We ran HSE on tin replacing indium (next to 2 As and 2 P) in Ga2In3P4As [I-4m2, no. 119] (1 in every 9 substituted) and found that its calculated largest gap near EF is 1.169 eV and its calculated E_LUMO − E_HOMO is 0.000 eV. We ran HSE on Cd substituting for Sb (site 1 of 2) in GeSb2Te4 [R3m] (1 in 8) (remark: doubtful: it includes the strain energy of another functional's geometry) and found that its substitutional energy is -0.57 eV. We ran AM05 on Zn2AgCuRb2S4 [C2/m, no. 12] (remark: doubtful: it includes the strain energy of another functional's geometry) and found that its enthalpy of mixing ΔH_mix from the Cmme end members RbAgZnS2 and RbCuZnS2 is -0.430 meV per atom. We ran HSE on the (11-20) surface of RuCo2Ni [P-6m2] (6.4 Å film) (remark: doubtful: it includes the strain energy of another functional's geometry) and found that its surface energy is 1.76 J/m^2. When FeBiSbF8 [Cm] is calculated with GGA-PBEsol, the cell volume per atom is 14.4 Å3/atom. When SnSr3Ba3GeO2 [R-3m, no. 166] is calculated with vdW-DF2 (remark: doubtful: the cell and its end members may not have kept one structure), the enthalpy of mixing ΔH_mix from the R-3m end members Ba3Sr3Sn2O2 and Ba3Sr3Ge2O2 is 2.553 meV per atom. When the (001) surface of Hf4TiN4 [I4/m] (9.0 Å film) is calculated with GGA-PBEsol, the density of states within about 0.2 eV of the Fermi energy is 0.413 states/eV per atom. When Al2AuNb [P4/mmm, no. 123] is calculated with HSE03, the density of states within about 0.4 eV of the Fermi energy is 0.272 states/eV per atom.